DFT results

HSE06 hybrid DFT run on BaCdOSe [P63mc], +1.5% biaxial strain in the (0001) plane, other dimensions held finished: calculated smallest direct gap = 2.531 eV